LiNi3Si (No. 160) was studied in DFT-r2SCAN, where its density ρ equals 6.78 g/cm³, its E_hull (compound itself excluded from the hull) equals 38 meV/atom, its cohesive energy E_c equals 4.39 eV per atom and its electronic density of states at the Fermi level N(E_F) equals 0.68 per eV per atom. NaInCr4Te8 (No. 216) was studied in DFT-r2SCAN, where its magnetic moment equals 0.86 μ_B/atom. Within r2SCAN+U, KLuTi2O6 (No. 26) is found to have a computed smallest direct gap of 3.24 eV. Cs2BaTe2 (No. 164) was studied in DFT-r2SCAN, where its magnetic moment equals 0.00 μ_B/atom.